Computed values

compound; case; method; remark; thermochemical threshold Eth(0 K) [eV]
the gas-phase dissociative electron attachment e⁻ + AgCl(NH3) → Ag(NH3)⁻ (as loosely held pieces) + Cl; -; PBE0-D3(BJ)//ωB97X-D3(BJ); not checked against measurements; 3.00
H⁻ formation from gaseous InH(NH2) by electron-induced ion-pair dissociation, leaving In(NH2)⁺; -; B2GP-PLYP-D3(BJ)//ωB97X-D3(BJ); not checked against measurements; 8.27
H⁻ formation from gaseous AsHF by electron-induced ion-pair dissociation, leaving AsF⁺; -; PBE0-D3(BJ)//ωB97X-D3(BJ); not checked against measurements; 11.54
the gas-phase dissociative ionization e⁻ + B(SiCl3)Cl2 → BCl2⁺ + SiCl3 + 2 e⁻; -; PBE0-D3(BJ)//ωB97X-D3(BJ); not checked against measurements; 11.04
gas-phase ion-pair formation e⁻ + Hf(NMe2)2(OEt) → Hf(NMe2)(OEt)⁺ + NMe2⁻ + e⁻; -; B2GP-PLYP-D3(BJ)//ωB97X-D3(BJ); not checked against measurements; 9.09
the gas-phase dissociative electron attachment e⁻ + CO(OH)2 → HOCO2⁻ + H; parent molecule: carbonic acid; ωB97M-V//ωB97X-D3(BJ); not checked against measurements; 1.04
gas-phase DI channel e⁻ + LuCl2 → 2e⁻ + LuCl⁺ + Cl; -; CCSD(T)//ωB97X-D3(BJ); not checked against measurements; 11.46
the gas-phase ion-pair formation e⁻ + nHexNH2 → NH2CH2CH2CH2CH2⁺ (rearranged) + C2H5⁻ + e⁻; parent molecule: hexylamine; PBE0-D3(BJ)//ωB97X-D3(BJ); not checked against measurements; 9.16
gas-phase dissociative ionization e⁻ + SiMe3(OEt) → SiMe3 + OEt⁺ (rearranged) + 2 e⁻; -; PBE0-D3(BJ)//ωB97X-D3(BJ); not checked against measurements; 11.12
gas-phase ion-pair formation e⁻ + GaCpMe → GaMe⁺ + Cp⁻ + e⁻; -; ωB97M-V//ωB97X-D3(BJ); not checked against measurements; 7.20
the gas-phase dissociative ionization e⁻ + AlMe2(dmae) → AlMe2 + dmae⁺ (rearranged) + 2 e⁻; dmae: 2-dimethylaminoethoxo; B2GP-PLYP-D3(BJ)//ωB97X-D3(BJ); not checked against measurements; 10.70
gas-phase dissociative electron attachment e⁻ + GaH3(NHMe2) → GaH2(NHMe2)⁻ (as loosely held pieces) + H; -; r²SCAN-D4//ωB97X-D3(BJ); not checked against measurements; 2.96
gas-phase dissociative electron attachment e⁻ + GaMe2(SiCl3) → GaMe2 + SiCl3⁻; -; r²SCAN-D4//ωB97X-D3(BJ); not checked against measurements; 0.22
gas-phase DI channel e⁻ + CrO2Cl(NH2) → 2e⁻ + CrOCl(NH2)⁺ + O; -; CCSD(T)//ωB97X-D3(BJ); "not checked against measurements; some of this molecule's thresholds have a large triples correction"; 14.15
the gas-phase dissociative ionization e⁻ + SiHCl2I → SiHClI + Cl⁺ + 2 e⁻; -; CCSD(T)//ωB97X-D3(BJ); not checked against measurements; 17.49
reaction Ni(CO)3(N2)(g) + e⁻ → Ni(CO)2(N2)⁻(g) + CO⁺(g) + e⁻; -; r²SCAN-D4//ωB97X-D3(BJ); "not checked against measurements; the double hybrid and the other functionals disagree"; 13.88
ionizing collision of an electron with a free SOF3 molecule producing SOF2 + F⁺ + 2e; -; CCSD(T)//ωB97X-D3(BJ); not checked against measurements; 18.16
gas-phase dissociative ionization e⁻ + 4-ClC6H4NH2 → C6H6N (SMILES Nc1cc[c]cc1) + Cl⁺ + 2 e⁻; parent molecule: 4-chloroaniline; PBE0-D3(BJ)//ωB97X-D3(BJ); -; 17.16
ionizing collision of an electron with a free RhI3 molecule producing RhI2 + I⁺ + 2e; -; r²SCAN-D4//ωB97X-D3(BJ); "not checked against measurements; includes a large, rough spin-orbit shift; a ground state's spin is unsure"; 12.08
the gas-phase dissociative ionization e⁻ + InCl2(NMe2) → InCl(NMe2)⁺ (as loosely held pieces) + Cl + 2 e⁻; -; B2GP-PLYP-D3(BJ)//ωB97X-D3(BJ); not checked against measurements; 8.91
gas-phase dissociative ionization e⁻ + MnCpF → MnCp⁺ + F + 2 e⁻; -; B2GP-PLYP-D3(BJ)//ωB97X-D3(BJ); not checked against measurements; 12.18
gas-phase ion-pair formation e⁻ + ZrF4(NHMe2) → ZrF4⁻ + HNMe2⁺ + e⁻; -; B2GP-PLYP-D3(BJ)//ωB97X-D3(BJ); not checked against measurements; 8.83
the gas-phase dissociative electron attachment e⁻ + RhMeCl → RhCl + CH3⁻; -; ωB97M-V//ωB97X-D3(BJ); not checked against measurements; 2.00
gas-phase dissociative ionization e⁻ + InMe2Br → InMeBr + CH3⁺ + 2 e⁻; -; CCSD(T)//ωB97X-D3(BJ); not checked against measurements; 12.46
gas-phase dissociative electron attachment e⁻ + AlMe(OSiMe3) → AlMe + OSiMe3⁻; -; ωB97M-V//ωB97X-D3(BJ); not checked against measurements; 1.17
gas-phase dissociative electron attachment e⁻ + HfCl(NMe2)2 → Hf(NMe2)2⁻ + Cl; -; PBE0-D3(BJ)//ωB97X-D3(BJ); not checked against measurements; 5.22
gas-phase dissociative ionization e⁻ + Ga(tBu)2 → Ga(tBu) + tBu⁺ + 2 e⁻; -; ωB97M-V//ωB97X-D3(BJ); not checked against measurements; 7.56
gas-phase DI channel e⁻ + SiF3(OAc) → 2e⁻ + SiF2(OAc)⁺ + F; -; PBE0-D3(BJ)//ωB97X-D3(BJ); not checked against measurements; 13.21
the gas-phase dissociative ionization e⁻ + AsH(CF3) → AsH + CF3⁺ + 2 e⁻; -; PBE0-D3(BJ)//ωB97X-D3(BJ); not checked against measurements; 11.52
electron-attachment-induced cleavage of vapor-phase Ti(O)H2 into neutral TiH2 and the atomic oxygen anion; -; r²SCAN-D4//ωB97X-D3(BJ); not checked against measurements; 5.71
the gas-phase dissociative electron attachment e⁻ + AsO2I → AsO2⁻ + I; -; CCSD(T)//ωB97X-D3(BJ); not checked against measurements; -1.99
gas-phase dissociative electron attachment e⁻ + PH(NHMe)2 → P(NHMe)2 + H⁻; -; PBE0-D3(BJ)//ωB97X-D3(BJ); not checked against measurements; 2.57